Simulation summary

Crystal, Symmetry, Functional, B-p PDOS at EF [per eV per atom of any kind]
CaYRu2B4, Pmn21, r2SCAN, 0.253
Rb2B11C, "P4mm, No. 99", r2SCAN, 0.128
yttrium ruthenium boride YRuB2, "Pnma, No. 62", r2SCAN, 0.162
K2B11C, "I4mm, No. 107", r2SCAN, 0.116